1. Li2TiN2 in P-3m1, on the lattice of Li2HfN2: hybrid DFT (HSE06) calculated minimum direct band gap 2.376 eV
2. CsLi₂F₃ in Immm: hybrid DFT (HSE06) calculated minimum direct band gap 9.448 eV
3. Cd₂GeSe₄ in I4̄2m: hybrid DFT (HSE06) calculated minimum direct band gap 2.382 eV
4. CsIrS₂ in R3m: DFT (r2SCAN) calculated minimum direct band gap 1.684 eV
5. BaAgSb in P6₃/mmc: hybrid DFT (HSE06) calculated minimum direct band gap 1.112 eV
6. CaAs₂O₆ in P3̄1m: DFT (LDA) calculated minimum direct band gap 4.051 eV
7. Ba4SiGeS4Se4 in Pm, +0.75% uniaxial strain along [010]: DD-RSH-CAM calculated minimum direct band gap 3.903 eV
8. HgSb₂S₂Cl₂ in C2/m: DFT (PBEsol) calculated minimum direct band gap 0.990 eV